Computed values

## amorphous InGaZnO4 with a low mass density of 5.24 g cm⁻³, Zn atom (bonded to 4 O; 3.25 Å from the defect) at an O vacancy (charge 0; the missing O was bonded to 1 In, 1 Ga and 1 Zn; nearest metals Ga at 1.5 Å, Zn at 1.7 Å, In at 2.3 Å, Zn at 3.0 Å and Zn at 3.2 Å)
LAK on r2SCAN geometries results
remark: such values missed their lab check; a learned potential made the glass; the structure isn't a minimum in HSE06
⁶⁷Zn quadrupole coupling C_Q (eQV_zz/h): 21.2 MHz